Computed values

| compound | space group | system | functional | result |
|---|---|---|---|---|
| TiAs | #187 | (0001) plane strained biaxially by -1% | WC | magnetic moment 0.4 μB per atom |
| InN | #216 | (001) plane strained biaxially by -2.4% | PBEsol | energy relative to the unstrained cell 8.018 meV/atom; mean in-plane stress, positive in tension -3.471 GPa |
| Li2MgIr3Ni3Ga3 | #44 | - | r2SCAN | volume 13 Å³ per atom |
| LuAsO4 | I41/a | - | RS-DDH+SOC | calculated smallest direct gap 6.731 eV |
| K5AuO2Te | #123 | - | HSE06 | formation energy -1.1 eV per atom |
| Rb2CdSnBr6 | #146 | - | GW (G0W0@r2SCAN) | calculated band gap 3.0 eV |
| BeHgZn2S4 | #121 | - | HSE06 | calculated smallest direct gap 2.800 eV |
| W2Mo | Cmmm | - | PBEsol+DMFT | largest lasting moment of a d shell in the paramagnet 0.000 μB; largest instantaneous moment of a d shell 1.712 μB; mass enhancement of the quasiparticles 1.035 |
| Mg4IrRhGe2 | #187 | - | r2SCAN | density 6.454 g/cm³; mean distance to the nearest neighbour 2.662 Å; lattice constant a 4.266 Å; lattice constant c 8.778 Å; mean distance from the Rh site to its 3 nearest neighbours 2.463 Å |
| LaZnGa2 | R-3m | on the lattice of LaAuGa2 | PET-OMAD-S (machine-learned potential) | lowest optical phonon at the zone centre (negative if imaginary) 35.38 cm⁻¹ |
| Ba2SrSc | #99 | - | PET-MAD-S 1.6 (machine-learned potential) | lowest optical phonon at the zone centre (negative if imaginary) 49.28 cm⁻¹ |
| ordered InP0.75As0.25 | #156 | - | PET-MAD-S 1.6 (machine-learned potential) | lowest optical phonon at the zone centre (negative if imaginary) 41.15 cm⁻¹ |